* Hg2ZnSe3 in #9, (010)-oriented surface, outermost layer Se, subsurface HgZnSe: r2SCAN+rVV10 surface formation energy 0.40 J/m²
* Ca5Pd2 in C2/c, (100) surface, ending in Ca over Pd: DFT (r2SCAN) mean tensile surface stress (τ11 + τ22)/2 0.7 N/m
* SrGa2As2 in #10, (001)-oriented surface, outermost layer Ga, subsurface As, from the bulk band edges: hybrid DFT (HSE06) EA 3.11 eV
* Ge5TeSe4 in #12, (31-2)-oriented surface, outermost layer Ge5TeSe4, subsurface Ge5TeSe4, from the bulk band edges: DFT (r2SCAN) EA 3.73 eV
* Ba3P2O in Pbam, (110) surface, ending in 2 Ba over P, from the bulk band edges: hybrid DFT (HSE06) EA 0.89 eV
* Yb2Cr2C3 in C2/m, (001) surface, ending in Yb over C: DFT (r2SCAN) surface formation energy 1.24 J/m²
* Ir3Si5 in #14, point defect N_Si, reduced coordinates (0.45, 0.22, 0.31), position 4e: r2SCAN with HSE06 band edges PL FWHM (300 K, hole capture, initial charge -2) 0.28 eV
* LaRu2Si2 in #139, point defect Vac_Ru^×, Ru-rich growth conditions: DFT (r2SCAN) defect formation enthalpy ΔHf 2.70 eV
* BiTeI in P21/m, I on Te's site: r2SCAN+rVV10 with HSE06 band edges (+1/−1) CTL above the VBM 1.47 eV, (+1/−1) CTL below the CBM 0.25 eV
* KAuF6 in R-3m, (11-20) surface, ending in 2 F over KAuF2, from the bulk band edges: hybrid DFT (HSE06) ionization potential 10.81 eV
* BiIn2GaS6 in #11, point defect H_i, optimal growth conditions for forming the defect: r2SCAN+rVV10 with HSE06 band edges formation energy (charge +1, Fermi level at VBM) -0.40 eV, formation energy (charge -1, Fermi level at VBM) 3.35 eV
* La9Ru4In5 in #139, single tin impurity atom: DFT (r2SCAN) (remark: it replaces In; with a chemical potential of -0.9 eV for the replaced atom) solution energy E_sol (elemental solute reference) -1.43 eV
* GaN, oxygen–vacancy pair moving on the nitrogen sublattice, wurtzite, 2+ charge state: RPA+ on r2SCAN's orbitals (remark: The guest and the vacancy have formal charges of one sign, so they may repel, and be kept together only by the definition; this method missed its lab check) diffusion barrier in the (0 0 1) plane 4.13 eV
* Tl3ScS3 in #11: r2SCAN+rVV10 nearest-neighbour bond length d(Sc–S) 2.58 Å, nearest-neighbour bond length d(Tl–S) 2.87 Å
* Ba2AgSi3 in #70, (010)-oriented surface, outermost layer half a layer of Ba, subsurface AgSi2: DFT (r2SCAN) mean tensile surface stress (τ11 + τ22)/2 -0.1 N/m
* inverse perovskite Ba3GeO in #62, (100)-oriented surface, outermost layer 2 Ba, subsurface Ge: r2SCAN+rVV10 calculated energy gap at the surface 0.17 eV